Computed values

| compound | case | functional | remark | ΔE‡ (from the adsorbed state) [eV] | transition-state level, with the zero of energy at the separated reactants [eV] |
|---|---|---|---|---|---|
| Si(100)-2×1:H, with a single H on every dimer atom | reaction Si-H* + Si2Cl6 → Si-Cl* + SiH(SiCl3)Cl2, 1.18 nm² cell | optB88-vdW//r2SCAN+rVV10 | r2SCAN+rVV10 missed its lab check on barriers | 1.40 | 0.75 |
| amorphous SiO2 with 4.1 OH per nm² | reaction O-H* + Ru(C6H6)(chd) → O-Ru(C6H6)(chd·H)* (Ru(C6H6)(chd) = (benzene)(1,3-cyclohexadiene)ruthenium), 1.45 nm² cell | r2SCAN+rVV10 | this method missed its lab check on barriers; a lower path may exist; one patch of a glass that a learned potential made; the slab has a lower form | 0.75 | -0.33 |